{"formula": "acac_ad + CH3OH_ad → Hacac_ad + CH3O_ad on the (100) surface of Ir", "case": "Hacac: acetylacetone (enol), acac: acetylacetonate", "xc": "rev-vdW-DF2", "remark": "close to its periodic image, so may depend on the cell's size", "d(O–H) at the transition state for the bond being cleaved [Å]": 1.19, "O···H distance in the TS geometry (bond making) [Å]": 1.28, "transition-state imaginary-mode wavenumber with immobile slab atoms, sign dropped [cm⁻¹]": 815, "net atomic Bader charges summed over the adsorbate in the transition state [e]": -0.97, "ΔE_ZPE‡ for the forward reaction [eV]": -0.13}
{"formula": "α-cristobalite SiO2(101) with 4.9 ≡Si-OH per nm² (one OH per surface Si bearing it)", "case": "etch step (*O)3Si(OH) + HF(g) + HF(g) → (*O)3SiF + HF(g) + H2O(g) (HF replacing OH, with a second HF as the proton's relay), in-plane supercell area: 1.63 nm2", "xc": "transition-state theory on ωB97M-V//r2SCAN+rVV10", "remark": "r2SCAN+rVV10 missed its lab check on barriers", "log10(k/s⁻¹) from the adsorbed state at 25 °C": -4.8, "log10(k/s⁻¹) from the adsorbed state at 250 °C": 2.2, "log10(k/s⁻¹) from the adsorbed state at 600 °C": 5.9}
{"formula": "zinc-blende gallium arsenide", "sg": "F-43m", "case": "defect pair of a magnesium-on-gallium substitution and a sulfur-on-arsenic substitution (Mg_Ga–S_As), charge 0, atom: Mg with 1 S at 2.49 Å and 3 As at 2.55 Å, part of the defect", "xc": "HSE06 ΔSCF on r2SCAN geometries", "remark": "such values missed their lab check, which had only other elements; one k-point can split like atoms by about 0.3 eV; the frozen core may make Mg's shifts 10 to 20% too large", "ΔE_B(Mg 2p) relative to Mg_Ga (q = -1) [eV]": 0.80}
{"formula": "gaseous BCl(NMe2)", "case": "name: chloro(dimethylamido)boron", "xc": "binary-encounter-Bethe (BEB) theory on G0W0 levels//ωB97X-D3(BJ)", "remark": "not checked against measurements", "total electron impact ionisation cross-section at 70 eV [Å²]": 13.6, "total electron impact ionisation cross-section at 100 eV [Å²]": 13.1, "total electron impact ionisation cross-section at 200 eV [Å²]": 10.3, "total electron impact ionisation cross-section at 500 eV [Å²]": 5.95, "total electron impact ionisation cross-section at 1000 eV [Å²]": 3.59}
{"formula": "periclase (magnesium oxide)", "case": "gold-on-magnesium substitution (Au_Mg), total magnetization (μB): 1 for q = 0, 0 for q = -1", "xc": "DD-r2SCAN", "remark": "from an extrapolated curve; such barriers missed their lab check, and real ones can be far lower", "classical hole trapping barrier from configuration-coordinate potential energy curves, defect charge -1 before capture [eV]": 1.81}
{"formula": "monoclinic hafnium oxide", "sg": "P21/c", "case": "defect pair of a lanthanum-on-hafnium substitution and a niobium-on-hafnium substitution (La_Hf–Nb_Hf), lowest-energy configuration for each charge state", "xc": "HSE06", "remark": "not checked against measurements", "relaxation volume of the defect with charge -1, electron chemical potential at the VBM [Å^3]": 11.9, "V_rel (q = -1, E_F = CBM) [Å^3]": 11.9}
{"formula": "the reaction Rh(CH3)(CO)2* + H* → Rh(CO)2* + CH4* on Rh(100)", "xc": "RPBE//rev-vdW-DF2", "remark": "this method puts whole depositions too far uphill", "ΔE_r (each adsorbed species calculated separately) [eV]": -0.55}
{"formula": "cubic yttrium oxide", "sg": "Ia-3", "case": "defect pair of a zirconium-on-yttrium substitution and the oxygen self-interstitial (Zr_Y–O_i), defect charge -1, C1 point symmetry", "xc": "r²SCAN", "oxygen–zirconium bond distance in the defect center [Å]": 2.058, "total spin magnetic moment [μB]": 0}
{"formula": "Co in place of Ni at the Σ = 7 (321) symmetric tilt grain boundary (tilt axis [-111]) in CsCl-type NiAl", "case": "1 solute atom per 0.92 nm²", "xc": "PBEsol", "remark": "not checked against measurements", "energy of the solute at its most stable segregation site minus that on a substitutional site in bulk NiAl [eV]": -0.08}
{"formula": "CH3CH(CH3)OH(ads) → CH3CH(CH3)O(ads) + H(ads) on Ru(0001) at a CH3 precoverage of 5.9 nm⁻²", "case": "periodic surface cell of 1.02 square nanometres", "xc": "harmonic transition-state theory on r2SCAN+rVV10//rev-vdW-DF2", "remark": "the same calculation in rev-vdW-DF2 missed its lab check on clean surfaces' barriers; may be too fast, as any rise to the separated fragments isn't counted", "log10(k_1/s⁻¹), forward step, T = 200 °C": 8.5, "log10(k_1/s⁻¹), forward step, T = 300 °C": 9.2, "log10(k_1/s⁻¹), forward step, T = 400 °C": 9.7}
{"formula": "hydroxylated monoclinic ZrO2(-111), with 4.5 bridging OH per nm²", "case": "W atom (bonded to 6 C) of intact adsorbed W(CO)6, coverage 0.75 per nm²", "xc": "r2SCAN+rVV10", "shortest W–C bond length [Å]": 2.02, "largest bonded W–C distance [Å]": 2.06, "height h above the top non-H atom of the adsorbate-free slab [Å]": 3.4}
{"formula": "free-standing 1T-HfS2 ML with CO in place of one S atom", "xc": "dielectric-dependent range-separated hybrid r2SCAN", "remark": "a charge is only barely stable; such values missed their lab check", "(−1/−2) defect level above the top of the valence band [eV]": 2.11, "(−1/−2) defect level below the bottom of the conduction band [eV]": 0.94, "(-1/-2) transition level referenced to vacuum [eV]": -5.38}
{"formula": "•Ga≡N3 defect near the interface of SiO2 on polar-face GaN", "case": "0.7 Å into the GaN from interface 1, the Ga face, (0001), of GaN against SiO2, total charge 0, reaction: among the atoms of Ga-H + H2O, a step that breaks Ga-H and O-H and forms Ga-O, Ga-H and H-H", "xc": "r2SCAN+rVV10", "remark": "one path at one site in one model; not checked against measurements", "reactant-state energy measured from the neutral passivated site and a gas-phase H2O molecule at infinite separation [eV]": -1.71, "final-state energy E_FS measured from the neutral passivated site and gas-phase H2O at infinite separation [eV]": -0.79}
{"formula": "orthorhombic rhodium silicide", "sg": "Pnma", "case": "freestanding 1.28 nm thick membrane with (001) surface orientation, made, 16-atomic-layer slab, Si-terminated on both sides, unrelaxed spacing of 0.93 Å to the subsurface Rh layer", "xc": "PBEsol on rescaled r2SCAN geometries", "remark": "not checked against measurements", "E − E_bulk per atom at 0 K [eV/atom]": 0.316, "excess energy per unit nominal surface area at 0 K [J/m2]": 2.38}
{"formula": "CH3C(CH)NC(CH2)NC(CH2)CH2 adsorbed on Al/Cu-terminated η2-CuAl(001) (axes b < c < a)", "xc": "optB88-vdW//rev-vdW-DF2", "remark": "the same calculation in rev-vdW-DF2 missed its lab check", "reaction energy to form it from the gases CH4, NH3 and H2 [eV]": 7.54}
{"formula": "Si(100)-(2×1):H,OH with one of each on every dimer and all OH along the same edge of the row", "case": "Cl atom (bonded to Si of the surface) of reacted PCl3 (split into Cl2P (on Si) and Cl (on Si)), θ = 0.85 nm⁻²", "xc": "r2SCAN ΔSCF on r2SCAN+rVV10 geometries", "remark": "not checked against measurements; the surface is metastable, as it has a lower form; other products may be lower", "chemical shift ΔE_b of the chlorine 2p3/2 binding energy relative to chlorine bonded to phosphorus in PCl3 vapour [eV]": -2.50, "initial-state term of ΔE_B(Cl 2p3/2) relative to Cl attached to P in PCl3 gas [eV]": -0.71, "core-hole screening part of the Cl 2p3/2 CLS relative to Cl bonded to P in an isolated PCl3 molecule [eV]": -1.79}
{"formula": "cubic nickel disilicide", "sg": "Fm-3m", "case": "molybdenum diffusion via vacancies, replacing nickel, with a nickel-site vacancy as its partner", "xc": "optB86b-vdW on r2SCAN geometries", "remark": "not checked against measurements", "impurity–vacancy binding energy (positive if attractive) [eV]": 0.17}
{"formula": "gas-phase dissociative electron attachment e⁻ + TeMe(NHtBu) → TeMe + NHtBu⁻", "xc": "B2GP-PLYP-D3(BJ)//ωB97X-D3(BJ)", "remark": "not checked against measurements", "0 K thermochemical threshold energy [eV]": 1.30}
{"formula": "bilayer of H-MoSTe (S-Mo-Te from the bottom) midway between AbA BaB and AbA CbC stacking", "case": "site letters run upward through the stack, cations lowercase and anions uppercase", "xc": "rev-vdW-DF2", "remark": "not checked against measurements; rough, as the gap is nearly or fully closed; sensitive to the choice of valence shells", "E − E(AbA BaB) [meV per unit cell]": 27.67, "vdW gap d_vdW (atomic plane to atomic plane) [Å]": 3.344}
{"formula": "gaseous AsH(OiPr)2", "case": "name: diisopropoxyarsine", "xc": "G0W0@ωB97X-D3(BJ)//ωB97X-D3(BJ)", "ionisation energy of occupied level 13, counted from the highest, degenerate levels grouped [eV]": 15.5, "ionisation energy of occupied level 14, counted from the highest, degenerate levels grouped [eV]": 15.9, "ionisation energy of occupied level 15, counted from the highest, degenerate levels grouped [eV]": 16.7, "ionisation energy of occupied level 16, counted from the highest, degenerate levels grouped [eV]": 18.7, "ionisation energy of occupied level 17, counted from the highest, degenerate levels grouped [eV]": 19.4}
{"formula": "interstitial N at the asymmetric 52.2° grain boundary (3 -4 0)/(2 -11 10) (Σ75) in bcc Mo", "case": "site ranked 133 of 147 from the most stable by a learned potential, 0.67 solute atoms per nm²", "xc": "PBEsol", "remark": "not checked against measurements", "solute segregation energy with respect to the most stable solute site in bulk Mo (negative for attraction) [eV]": -0.05}
{"formula": "β-gallium oxide", "sg": "C2/m", "case": "defect pair of a calcium-on-gallium substitution and a tin-on-gallium substitution (Ca_Ga–Sn_Ga), charge +1, spin 1/2, on the Ga site with 6 O at a mean 2.00 Å and the Ga site with 6 O at a mean 2.00 Å, about C1 symmetry, nucleus: Ga with 6 O at 1.93 to 2.06 Å, 2.06 Å from the atom with the most spin", "xc": "DD-PBE0 on HSE06 geometries", "nuclear quadrupole coupling constant (NQCC) of gallium-69 [MHz]": 14.8, "Voronoi atomic spin population ρ [electrons]": -0.005}
{"formula": "ZrN", "sg": "Fm-3m", "case": "free-standing 1.13 nm thick (110) film, 7 atomic layers", "xc": "PBEsol on rescaled r2SCAN geometries", "maximum magnetic moment per atomic site [μB]": 0.13, "minimum local magnetic moment (negative if antiparallel to the largest) [μB]": -0.01, "net total of the atom-resolved magnetic moments (14-atom cell) [μB]": 0.28}
{"formula": "F_O in a-InGaZnO4 (cooling rate 270 K/ps)", "case": "on the oxygen site formerly bound to gallium at 1.84 Å, zinc at 1.98 and 2.15 Å and indium at 2.20 Å", "xc": "HISS", "remark": "a learned potential made the glass; not checked against measurements; one site in one model", "Fermi level, counted upwards from the conduction band minimum, at which the ion takes two electrons and parts into a neutral O vacancy and a distant ion (charge +1) [eV]": 0.32}